{"formula": "bare bixbyite In2O3(111)", "case": "recoil ejection of In from the surface, one trajectory with 15.89 eV imparted along the outward normal to In lying 0.87 Å below the uppermost atom and held to the surface by 5 In-O bonds, 1.78 nm² surface cell at 0 K", "xc": "r²SCAN molecular dynamics", "force on indium directed back towards the surface at 10.04 fs [eV/Å]": 2.87, "force on indium directed back towards the surface at 21.08 fs [eV/Å]": 3.94, "force on indium directed back towards the surface at 33.02 fs [eV/Å]": 4.72, "force on indium directed back towards the surface at 44.04 fs [eV/Å]": 4.42, "force on indium directed back towards the surface at 58.98 fs [eV/Å]": 2.95, "force on indium directed back towards the surface at 72.82 fs [eV/Å]": 1.58}